Calculated properties

KBe₂BO₃F₂ in R3̄c, -1.2% strain applied along the [0001] axis by PET-OMat-S (machine-learned potential) -> E(ε) − E(0) 0.188 meV/atom, stress along the uniaxial loading direction (positive for tension) -0.397 GPa
Cd₂Hg₂ZnS₅ in Imm2 by SCAN (remark: doubtful: it includes the strain energy of another functional's geometry) -> formation energy -0.6 eV/atom
Zr2TiPdSi4 in Pm, +3% uniaxial strain along [001] by DFT-PBEsol -> DOS near EF (about ±0.2 eV) 0.417 states/eV per atom, E(ε) − E(0) 3.859 meV/atom, stress along the uniaxial loading direction (positive for tension) 2.504 GPa
Ta₂NbC₃ in P6̄m2 by DFT-PBEsol -> volume per atom 13 Å^3/atom
Ti₂WNiSi₄ in Pm, ε_biax = -3% in the (100) plane, all other strains zero by DFT-PBEsol -> DOS near EF (about ±0.2 eV) 0.434 states/eV per atom, E(ε) − E(0) 31.93 meV/atom, mean in-plane stress (negative in compression) -13.30 GPa
InCo in Pm3̄m by DFT-PBEsol -> incompressibility 150 GPa
Si₂GeO₆ in C2 by GLLB-SC -> electron band mass 0.58 m_e
TiO2 in P3221 by DFT-PBE -> computed smallest valence-to-conduction band gap at the same k-point 3.353 eV [observed: TiO2 (anatase, I41/amd): smallest direct gap 3.5 eV]
BaHF in F4̄3m by DFT-PBEsol (remark: without LO-TO splitting) -> top zone-centre optical mode 746 1/cm
PbTiO₃, freestanding sheet by DFT-PBEsol -> ionization potential (IP) 4.8 eV
SnAsBr in P3m1 by rVV10 (remark: without LO-TO splitting) -> top zone-centre optical mode 196 1/cm
perovskite-type GdRh₃B, [110], [001] shear strain component = +3% by DFT-PBEsol -> DOS near EF (about ±0.2 eV) 0.686 states/eV per atom, near-EF spin polarization -0.01 %, largest atomic spin magnetic moment 6.806 Bohr magnetons, E(ε) − E(0) 2.875 meV/atom, τ 2.122 GPa
TaNbCN in R3m, [11̄00], [0001] shear strain component = +2.25% by DFT (r2SCAN) -> DOS near EF (about ±0.2 eV) 0.266 states/eV per atom, mean Fermi velocity ⟨vF⟩ 8.136 10⁵ m/s, E(ε) − E(0) 3.278 meV/atom, τ 4.254 GPa
CdHgSTe in R3m by DFT-PBEsol -> computed energy gap 0.0 eV
ZrTaSi₄ in F222, lattice fixed to that of TiTaSi₄ by DFT-PBE -> DOS near EF (about ±0.2 eV) 0.193 states/eV per atom
ZrWNi in Imma, spins alternating (001) planes by DFT-PBE -> mass density 11.20 g/cm^3, ⟨dNN⟩ 2.711 Å
Sn₂Si₃ in Cm, (001)-plane biaxial strain: +2% by GFN1-xTB (tight binding) -> E(ε) − E(0) 6.652 meV/atom, mean in-plane stress (negative in compression) 2.061 GPa
InAlP₂ in P4̄m2, +0.5% strain applied along the [110] axis by DFT-PBE -> mean ε_trans -0.169 %
Hf4Si3Ge in P2/m by DFT-PBEsol -> softest optical mode frequency at q = 0 (negative if unstable) 37.86 1/cm
Sn2SiGeO8 in P1, +1.6% biaxial strain in the (010) plane, other dimensions held by DFT-PBEsol -> ⟨dNN⟩ 1.783 Å, shortest Ge–neighbor distance in the first coordination shell 1.748 Å, longest Ge bond length in the first coordination shell 1.751 Å
Au2Te2Se, sheet by DFT-PBEsol (remark: doubtful) -> DOS near EF (about ±0.2 eV) 0.529 states/eV per atom
BiSbTe₄ in C2/m by DFT (r2SCAN) -> ⟨dNN⟩ (Sb site, 8-fold coordination) 3.368 Å
Cd₂HgF₆ in P3̄m1, (0001)-plane biaxial strain: +3% by DFT-PBEsol (remark: doubtful) -> directional harmonic mean hole mass ⟨1/mh*⟩⁻¹ 7.810 m_e
VMoN₂ in Pmm2 by LAK -> DOS near EF (about ±0.2 eV) 0.468 states/eV per atom, mean Fermi velocity ⟨vF⟩ 3.955 10⁵ m/s